Calculated properties

PRuTi (space group P-62m)
functional: DFT (r2SCAN)
remark: not checked against measurements; the lattice has imaginary phonons at 295 K in one or more functionals
S_F,open/S_F,total: 93 %
closed electron pockets, proportion of FS area: 5 %
closed hole pocket share of the Fermi surface area: 1 %